Computed values

HfS2, neutral Hf vacancy in a sheet, 36-atom cell
functional: HSE06@PBE
calculated widest gap near the Fermi level: 2.309 eV
calculated gap between filled and empty levels: 2.309 eV

rutile (TiO2), neutral V_Ti center, supercell of 48 atoms
functional: DFT-PBE
remark: doubtful
net spin moment of the cell: 2.034 μB
largest spin moment on one atom: 0.824 μB

NiTe, (11-20) slab, approximately 8 Å thick, with S on the outermost Te sites
functional: DFT-PBEsol
density of states within about 0.2 eV of the Fermi level: 0.683 states/eV per atom

Ge3Si3N8 (R3), C substituting for N (next to 3 Ge), 1 in 16
functional: DFT-PBEsol
lattice constant a: 9.451 Å
lattice constant c: 5.721 Å
mean distance from the doped site to its 3 nearest neighbours: 1.863 Å
change in volume per atom: 1.062 %

tetragonal AlTlF4 (I4/mcm, No. 140), neutral V_Tl center, supercell of 24 atoms
functional: DFT-PBE
remark: doubtful
net spin moment of the cell: 0.333 μB
largest spin moment on one atom: 0.097 μB

MgZr2O5 (Cmcm)
functional: HSE06@PBE
calculated smallest direct gap: 6.590 eV

B20 NiSi, Ir_Ni center, 1 out of 16
functional: optB86b-vdW
remark: doubtful: the average over energy may be far from the value at the Fermi level itself, and can even change the other way
density of states within about 0.4 eV of the Fermi level: 0.351 states/eV per atom

SnNbS4 (P3m1)
functional: rev-vdW-DF2
lattice constant a: 3.523 Å
lattice constant c: 11.84 Å

monoclinic Ga4In4S3Se5 (Pm, No. 6)
functional: PBE+D3(BJ)
calculated widest gap near the Fermi level: 0.640 eV
calculated gap between filled and empty levels: 0.640 eV

orthorhombic Zn2MgCdO4 (Amm2, No. 38)
functional: GW (G₀W₀@PBE)
calculated band gap: 1.74 eV

monoclinic TiZrGeSi3 (100) surface (C2, No. 5), 6.5 Å slab
functional: DFT-PBE
work function: 3.82 eV

NaS (P31m), neutral H interstitial, 36-atom cell, S-rich
functional: MACE-MPA-0+D3(BJ) (machine-learned potential)
formation energy: 0.06 eV

monoclinic SnGe2STe2 (Cm, No. 8)
functional: WC
mean electron effective mass: 0.24 m_e

cubic TiS2 (Fd-3m), (001) surface, 9.8 Å film
functional: DFT-PBE
electron affinity: 5.74 eV

MgO (001) surface, 4.2 Å slab
functional: DFT-r2SCAN
mean distance to the nearest neighbour: 2.098 Å
distance between the film's outermost nuclei: 2.153 Å
shortest distance between two atoms: 2.098 Å

WP, (100) slab, approximately 9 Å thick, with Sb on the outermost P sites
functional: DFT-PBE
work function: 4.72 eV